an O vacancy in amorphous InGaZnO4 of low density (4.75 g/cm³), 168-atom sample no. 8, Fermi level at the conduction band minimum, against ½O2 / HSE06 (relaxed in HSE06) (remark: a learned potential made the glass; not checked against measurements) / formation energy at the most stable site (charge 0): 2.49 eV